Simulation summary

At the r2SCAN+rVV10 level, monoclinic Rb<sub>2</sub>KInBr<sub>4</sub> in #10 shows a nearest neighbours (K–Br) of 3.29 Å, a nearest neighbours (In–Br) of 3.31 Å and a nearest neighbours (Rb–Br) of 3.39 Å.
At the r²SCAN level, orthorhombic TmRuGe in #62 shows a mean Bader charge (Tm) of 1.56 e, a mean Bader charge (Ru) of -1.03 e and a mean Bader charge (Ge) of -0.53 e.
At the r2SCAN+rVV10 level, NaNpSe2 in R-3m shows a magnetisation of 0.44 T.
At the HSE06 level, triclinic Ca<sub>4</sub>C<sub>3</sub>S in #1 shows a computed band gap of 0.23 eV.